r²SCAN+rVV10 gives C9H6BrNO (C2/c, monoclinic) a heat of formation of -0.09 eV per atom. r²SCAN+rVV10 gives FrK2At3 (P-3m1, trigonal) a heat of formation of -1.49 eV per atom. r²SCAN+U predicts that MnSbPoO6 (Cc, monoclinic) has a heat of formation of -1.59 eV per atom. r2SCAN meta-GGA predicts that BaCuZnSi2 (I-4m2, tetragonal) has a heat of formation of -0.31 eV per atom. r²SCAN+rVV10 predicts that RbNaTaCl6 (P-31c) has a heat of formation of -1.86 eV per atom. r2SCAN meta-GGA predicts that Li2PaGeSe4 (P2/m) has a heat of formation of -1.18 eV per atom. r²SCAN+rVV10 gives Cs5PbS4 (Pmmn) a heat of formation of -1.08 eV per atom. r²SCAN+rVV10 gives CsKCl6 (P2/m) a heat of formation of -1.28 eV per atom. r2SCAN meta-GGA predicts that Zr3Ru2 (P4/mmm, tetragonal) has a heat of formation of -0.56 eV per atom. r2SCAN meta-GGA gives Ti3TaC2N2 (R-3m, rhombohedral) a heat of formation of -1.41 eV per atom. r²SCAN+rVV10 gives TlYSeS (P6_3mc, hexagonal) a heat of formation of -1.67 eV per atom. r²SCAN+rVV10 predicts that Cs2HfI4Br2 (C2/m, monoclinic) has a heat of formation of -1.59 eV per atom. r2SCAN meta-GGA predicts that Zr2Mn2Ge2C (I4/mmm) has a heat of formation of -0.62 eV per atom. r2SCAN meta-GGA predicts that Pd8Ga2P (P4/mmm, tetragonal) has a heat of formation of -0.54 eV per atom. r2SCAN meta-GGA predicts that Sr2NiCu3Ge4 (P-4m2, tetragonal) has a heat of formation of -0.38 eV per atom. r2SCAN meta-GGA gives BaInGa (P-6m2) a heat of formation of -0.57 eV per atom. r2SCAN meta-GGA predicts that RbAgMoO4 (P21/m) has a heat of formation of -1.76 eV per atom. r²SCAN+rVV10 predicts that BaCdS2 (Pnma, orthorhombic) has a heat of formation of -1.63 eV per atom. r²SCAN+U gives BaCoRuO6 (P312) a heat of formation of -1.57 eV per atom. r2SCAN meta-GGA predicts that Mg4Pt2Ga3 (C2/m, monoclinic) has a heat of formation of -0.57 eV per atom. r2SCAN meta-GGA gives LuMnPO (Pmc2_1, orthorhombic) a heat of formation of -1.84 eV per atom. r²SCAN+rVV10 predicts that C7H12NO5P (P-1, triclinic) has a heat of formation of -0.63 eV per atom. r2SCAN meta-GGA predicts that Ni3RuIr3 (P63/m) has a heat of formation of 0.04 eV per atom. r²SCAN+U gives RaFe2(P2O7)2 (P-1) a heat of formation of -2.49 eV per atom.